r2SCAN meta-GGA predicts that the (001) face of NaCl-type DySe (11.5 Å film) has a work function of 2.2 eV.

r²SCAN+SOC gives the (010) face of Y6Sb5Se in C2/m (6.4 Å film) a work function of 3.8 eV.

HISS predicts that the (100) face of Mn2Ga5 in P4/mbm (8.7 Å film) (remark: doubtful: it includes the strain energy of another functional's geometry) has a surface energy of 0.8 J/m2.

PET-OMat-S (machine-learned potential) predicts that Cd substituting for Ni in L12 Ni3Fe in Pm-3m (1 in 24) has a substitution energy of 1.4 eV.

r2SCAN meta-GGA predicts that Pt substituting for Ni in NbFeIrNi in Pmmm (1 in 8) has a density of states within about 0.4 eV of the Fermi level of 0.473 states/eV per atom, a spin polarisation near the Fermi level of -41.11 %, a net spin moment of the cell of 14.79 μB and a largest spin moment on one atom of 2.566 μB.

WC predicts that the (101) face of Ta5W4Cu in P4/mmm (12.6 Å film) has a density of states within about 0.2 eV of the Fermi level of 0.860 states/eV per atom.

rev-vdW-DF2 gives Nb2Pt2S7Br in Cm (far pair) (remark: doubtful: the average over energy may be far from the value at the Fermi level itself, and can even change the other way) a density of states within about 0.4 eV of the Fermi level of 0.379 states/eV per atom.

DFT (PBEsol) predicts that the (100) face of CoAu8 in I4/mmm (13.0 Å film) (remark: not the ground state; doubtful) has a density of states within about 0.2 eV of the Fermi level of 0.742 states/eV per atom and a spin polarisation near the Fermi level of -63.61 %.

r²SCAN+rVV10 predicts that the (001) face of MnFeB3 in Cmcm (5.9 Å film) has a work function of 5.2 eV.

PBEsol+DMFT predicts that the (100) face of CoNi2Cu in I4/mmm (3.5 Å film) has a largest lasting moment of a d shell in the paramagnet of 1.552 μB, a largest instantaneous moment of a d shell of 1.815 μB and a mass enhancement of the quasiparticles of 6.190.

DFT (PBEsol) gives LuHf2In5 in Cmmm a longitudinal speed of sound in a polycrystal of 3.613 km/s, a transverse speed of sound in a polycrystal of 1.931 km/s and an elastic Debye temperature of 229.6 K.

DFT (PBEsol) gives the (100) face of TiNi5Cu2 in I4/mmm (5.4 Å film) a calculated band gap of 0.0 eV.

r²SCAN+SOC predicts that Cu substituting for Pd (8-fold site) in MgY2Pd3Al4 in P-4m2 (1 in 12) has a density of states within about 0.4 eV of the Fermi level of 0.548 states/eV per atom.

r²SCAN+rVV10 gives Na substituting for Pb (site 2 of 7) in Pb7S3Se3Te in Cm (1 in 21) a substitution energy of -0.6 eV.

PET-OMat-S (machine-learned potential) gives Cl substituting for S in Cu2ZnAsS4 in I-42m (1 in 16) a substitution energy of -1.1 eV.

MS-PBEl predicts that the (0001) face of Ni2ZnAl2 in P-3m1 (14.6 Å film) has a work function of 4.3 eV.

PET-OMat-S (machine-learned potential) gives CsRbCdPb in Ama2 a transverse speed of sound in a polycrystal of 0.969 km/s and an elastic Debye temperature of 88.61 K.

DFT (PBEsol) predicts that a neutral Ni monovacancy (site 1 of 4) in Zr2FeNi9 in P4/mmm (48-atom cell, from the pure elements) has a defect formation energy of 2.0 eV.

HSE06 hybrid DFT predicts that a neutral Ag-on-Cr antisite in Ag2CrO2 in P-3m1 (35-atom cell) has a density of states within about 0.4 eV of the Fermi level of 0.146 states/eV per atom, a spin polarisation near the Fermi level of 65.55 %, a net spin moment of the cell of 14.64 μB and a largest spin moment on one atom of 2.439 μB.

r2SCAN meta-GGA predicts that Zr4RuOs3Fe4Sn4 in P-43m has an energy of formation of -0.2 eV/atom.

HISS gives the (010) face of Ag2SiSeTe2 in Cmc21 (3.7 Å film) an electron affinity of 3.4 eV.

DFT-LDA gives the (11-20) face of LaYBiTe in R3m (4.5 Å film) a work function of 3.4 eV.

r2SCAN meta-GGA predicts that Li substituting for Ag (site 1 of 2) in Ag4Al5 in P-1 (1 in 16) has a lattice constant a of 4.949 Å, a lattice constant b of 5.008 Å, a lattice constant c of 7.352 Å, a mean distance from the doped site to its 12 nearest neighbours of 2.831 Å and a change in volume per atom of -0.406 %.

r2SCAN meta-GGA gives TaCo4Ag in F-43m a density of states within about 0.4 eV of the Fermi level of 0.951 states/eV per atom, a spin polarisation near the Fermi level of -52.04 % and a largest spin moment on one atom of 1.728 μB.

HSE06 hybrid DFT gives a neutral Se monovacancy in a sheet of ZrSeTe (36-atom cell) (remark: doubtful) a work function of 4.8 eV.

WC gives Co substituting for Cu (next to 2 Al, 6 Cu, 2 Nb and 2 Ta) in TaNbCu3Al3 in P4mm (1 in 12) a density of states within about 0.4 eV of the Fermi level of 0.588 states/eV per atom.

r2SCAN meta-GGA predicts that Nb4Co3Ir in Pm has a mean distance from Co to its 11 nearest neighbours of 2.688 Å and a mean distance from Ir to its 11 nearest neighbours of 2.725 Å.

r²SCAN+rVV10 predicts that the (110) surface of Sc5Fe in C2/m (12.2 Å film) has a work function of 2.9 eV.

HSEsol gives the (100) surface of Sc2MnRh3 in Cmmm (8.7 Å film) a net moment of 0.8 μB/atom.

r²SCAN+SOC gives the (100) face of Pd5Cu2Sb in I4/mmm (8.1 Å film) (remark: doubtful: it includes the strain energy of another functional's geometry) a surface energy of 1.5 J/m2.

rSCAN predicts that a two-dimensional (2D) nanosheet of GaS2 in P-1 (3 layers) has an ionization energy of 5.3 eV.

HSE06 hybrid DFT gives the (11-20) face of Sc4SnBiN2 in P-6m2 (8.3 Å film) a calculated band gap of 0.0 eV.